Simulation summary

crystal	space group	system	functional	remark	result
the gas-phase reaction MoO2(acac)2 + NH3 → MoO2(NH2)(acac) + Hacac	-	acac: acetylacetonato	ωB97M(2)//ωB97M-V	not checked against measurements; the saddle lies below the separated products; the barrier from the reactants' complex may be much higher	enthalpy of activation, ΔH‡, at T = 298 K for a single step, with separated reactants as the zero of enthalpy 28.2 kJ mol⁻¹
diamond cubic Si	Fd-3m	Ag on Si's site, charge +1, no free-carrier scattering, 1e20 defects/cm³	PBEsol (partly with r²SCAN force constants) + T-matrix and Boltzmann transport	the same calculation in r2SCAN missed its lab check on dopants that give free carriers; may not be converged in the phonon mesh; rough, as its electronic state depends on the k-points; the force constants are rough; sensitive to a small gap between the defect's levels	lattice thermal conductivity (T = 300 K, boundary mean free path Λb = 20 nm) 10.1 W/m·K; lattice thermal conductivity (T = 300 K, boundary mean free path Λb = 100 nm) 16.0 W/m·K; lattice thermal conductivity (T = 300 K, boundary mean free path Λb = 1000 nm) 20.6 W/m·K
the reaction CHCHC(CHC)CHC* → CCHCCHC* + C2H2* on Ni(111)	-	-	harmonic transition-state theory on RPBE//rev-vdW-DF2	-	log₁₀ of the forward rate constant kf (s⁻¹) at 200 °C 4.0; log₁₀ of the forward rate constant kf (s⁻¹) at 300 °C 5.6; log₁₀ of the forward rate constant kf (s⁻¹) at 400 °C 6.7; common logarithm of the rate constant of the back reaction in s⁻¹ per site, at 300 °C and unit coverages 3.6
Ti3AlC–monoclinic HfO2–Ti3AlC junction with all three layers (001)-oriented	-	O atom (bonded to 2 Hf at 2.00 to 2.03 Å and 1 Ti at 2.15 Å; 2.9 Å from the defect's centre; 2.1 Å into the monoclinic HfO2(001) from the electrode's outer plane) at interstitial N (0.4 Å outside the electrode's outer plane) in a stack	r²SCAN ΔSCF	atoms' shifts narrowly missed their lab check; one small model of the interface; the stack's own moments are left out; the oxide's binding energies are probably too high	BE(O 1s) from the Fermi level after calibration against a single measured line 530.88 eV
OH-terminated amorphous HfO2 (6.7 OH nm⁻²)	-	tetrakis(dimethylamido)hafnium adsorbed on a full inhibitor layer of (diethylamino)trimethylsilane (bound by SiMe3(NEt2) + H* → SiC3H9* + C4H11N; 2.5 per nm²), less one molecule per cell,, slab cell with a surface area of 1.19 nm²	r²SCAN+rVV10	not checked against measurements; one patch of a glass that a learned potential made	adsorption energy of the intact molecule, negative when bound -1.04 eV
electron-impact fragmentation of OsO3F gas into the cation OsO3⁺ and the atomic anion F⁻	-	-	r²SCAN-D4//ωB97X-D3(BJ)	not checked against measurements	thermodynamic energy threshold E_thr at 0 K 10.71 eV
Si-C bond breaking by aqueous F⁻ etchant on SiC or SiCO (both represented by the Si(CH2SiH3)F2-CH2SiH3 cluster)	-	1 M etchant, 3 more waters treated explicitly, associative channel	PBE0-D3(BJ)/SMD//B3LYP-D4	this method missed its lab check; B3LYP-D4 and ωB97M-V disagree, so the saddle may be misplaced	Gibbs energy of activation at 25 °C taken as the largest increase from the reactants or any preceding minimum 166.3 kJ mol⁻¹; log10 of the Eyring rate constant per bond (s⁻¹) at 25 °C and 1 M etchant -16.3
amorphous InGaZnO4 (cooled at 270 K/ps)	-	In atom (bonded to 6 O; 3.32 Å from the defect) at an O vacancy (charge +2; the missing O was bonded to 1 In and 2 Zn; nearest metals Zn at 1.9 Å, Zn at 2.3 Å, In at 2.4 Å, Zn at 3.3 Å and In at 3.3 Å)	DFT (r2SCAN)	not checked against measurements; a learned potential made the glass; without the cell's charged background, about 0.2 eV higher per unit of positive charge; with the core hole its sign may differ	In 1s BE shift (initial state only) vs. mean In BE of the defect-free film 0.20 eV; initial-state In 1s core-level binding energy shift relative to the same atom in the defect-free structure -0.34 eV